{"formula": "amorphous Nb50Zr45Hf5 oxide", "xc": "r²SCAN", "remark": "a learned potential made the glass", "static dielectric constant": 23.3}
{"formula": "amorphous La2O3–BaO (53.8 mol% La2O3, 46.2 mol% BaO)", "xc": "r²SCAN", "remark": "a learned potential made the glass", "static dielectric constant": 22.2}
{"formula": "amorphous Ni50W32B18 (at.%)", "xc": "r²SCAN", "remark": "a learned potential made the glass", "density [g/cm³]": 13.05, "mean coordination": 11.9, "mean bond length [Å]": 2.519, "formation energy [eV/atom]": 0.0498}
{"formula": "amorphous Ge24As26Sb20Te30 (at.%)", "xc": "r2SCAN with HSE06's shift", "remark": "a learned potential made the glass; this method failed a lab check: Tauc gap, between like materials", "calculated Tauc gap [eV]": 0.402}
{"formula": "amorphous La65Ta29Hf6 oxide", "xc": "r2SCAN+rVV10", "remark": "a learned potential made the glass", "density [g/cm³]": 6.993, "Young's modulus [GPa]": 82.6, "mean coordination of the cations": 6.64, "mean bond length [Å]": 2.340, "formation energy [eV/atom]": -3.57}
{"formula": "amorphous Ge18Te34Se48 (at.%)", "xc": "r2SCAN+rVV10", "remark": "a learned potential made the glass", "density [g/cm³]": 4.730, "Young's modulus [GPa]": 15.6, "mean coordination": 2.39, "mean bond length [Å]": 2.508, "formation energy [eV/atom]": -0.0543}
{"formula": "amorphous Si0.57Ba0.25Al0.12B0.06O0.56N0.74", "xc": "r2SCAN with HSE06's shift", "remark": "a learned potential made the glass", "calculated Tauc gap [eV]": 4.32, "refractive index at 633 nm": 1.857}
{"formula": "amorphous Mg61Al39 oxide", "xc": "a learned potential", "density [g/cm³]": 2.920, "number density [atoms/nm³]": 86.79, "mean coordination of the cations": 4.591}
{"formula": "amorphous Ga21Sb39Te40 (at.%)", "xc": "r2SCAN+rVV10", "remark": "a learned potential made the glass", "density [g/cm³]": 5.722, "Young's modulus [GPa]": 28.5, "mean coordination": 3.10, "mean bond length [Å]": 2.776, "formation energy [eV/atom]": -0.0947}
{"formula": "amorphous Bi2O3–PbO–ZnO (46 mol% Bi2O3, 35 mol% PbO, 19 mol% ZnO)", "xc": "r2SCAN with HSE06's shift", "remark": "a learned potential made the glass", "calculated Tauc gap [eV]": 2.91, "refractive index at 633 nm": 2.386}
{"formula": "amorphous ZnO–SiO2–WO3 (60 mol% ZnO, 20 mol% SiO2, 20 mol% WO3)", "xc": "r²SCAN", "remark": "a learned potential made the glass", "static dielectric constant": 10.9}
{"formula": "amorphous Ge11Sn9S41Te39", "xc": "r2SCAN with HSE06's shift", "remark": "a learned potential made the glass", "refractive index at 1550 nm": 3.323}
{"formula": "amorphous Bi2O3–Nb2O5 (56 mol% Bi2O3, 44 mol% Nb2O5)", "xc": "r2SCAN+rVV10", "remark": "a learned potential made the glass", "density [g/cm³]": 6.645, "Young's modulus [GPa]": 53.8, "mean coordination of the cations": 5.59, "mean bond length [Å]": 2.156, "formation energy [eV/atom]": -2.16}
{"formula": "amorphous ZnO–WO3–HfO2 (68 mol% ZnO, 20 mol% WO3, 12 mol% HfO2)", "xc": "r2SCAN with HSE06's shift", "remark": "a learned potential made the glass", "calculated Tauc gap [eV]": 3.90, "refractive index at 633 nm": 2.027}
{"formula": "amorphous Fe60Co27Ta7B6 (at.%)", "xc": "r²SCAN", "remark": "a learned potential made the glass", "density [g/cm³]": 8.864, "mean coordination": 12.6, "mean bond length [Å]": 2.570, "formation energy [eV/atom]": 0.0643}
{"formula": "amorphous Ta38Ti30Bi20Zr12 oxide", "xc": "r2SCAN with HSE06's shift", "remark": "a learned potential made the glass", "calculated Tauc gap [eV]": 4.05, "refractive index at 633 nm": 2.274}